Simulation summary

otherwise H-covered Si(110), band of the Ge-H stretch of GeH bonded to three Si (one mode per cell) at the reacting site before the step Cl* + H* → HCl(g) (at two bonded surface atoms (Si-Cl and Ge-H)), 1.3 nm² cell
functional: DFT (PBEsol)
remark: not checked against measurements; rough, from few k-points
integrated IR absorption intensity per cell, summed over both in-plane polarisations: 130 km/mol

amorphous oxide with a metal composition of In:Ga:Zn = 3:2:1, 17 non-hydroxyl O atoms (those within 4 Å of the defect) at an O vacancy holding two H (charge +2; as one H on metal and a hydroxyl; the missing O was bonded to 2 In, 1 Ga and 1 Zn; nearest metals Ga at 1.9 Å, Zn at 2.4 Å, In at 2.7 Å, In at 3.0 Å and In at 3.7 Å)
functional: DFT (r2SCAN)
remark: not checked against measurements; a learned potential made the glass; without the cell's charged background, about 0.2 eV higher per unit of positive charge
average initial-state O 1s BE shift vs. the same atoms in the defect-free cell: 0.22 eV